[r2SCAN+rVV10] Hf0.5Zr0.5O2, tetragonal, S.G. P42/nmc, cation sites 12.5% Gd and 12.5% Ta, stress-free, one quasi-random Hf12Zr12Gd4Ta4O64 cell (remark: the tetragonal cell is distorted, and is tetragonal only on average): density = 8.576 g/cm³, effective polar phonon frequency = 223 cm-1
[PBEsol] Ru [P6_3/mmc], phosphorus atoms randomly occupying ruthenium lattice sites, 6.2 per 100 lattice sites: density = 12.2 g/cm³, volume change from the perfect crystal with as many sites (uncertain by 0.5 points or more) = -0.5 %